First-principles data

Crystal  Space group  Theory  Average volume per atom [Å³/atom]
PbZnTe2  R-3m  SevenNet-l3i5 (machine-learned potential)  29.4